Calculated properties

Formula	Theory	Eckart transmission coefficient for the highest-energy transition state at 100 °C	Eckart transmission coefficient for the highest-energy transition state at 200 °C	Eckart transmission coefficient for the highest-energy transition state at 300 °C	Eckart transmission coefficient for the highest-energy transition state at 400 °C
gas-phase insertion reaction of SiCl2 with RhH(CO)4 giving Rh(SiHCl2)(CO)4	ωB97M-V//ωB97X-D3(BJ)	1.1	1	1	1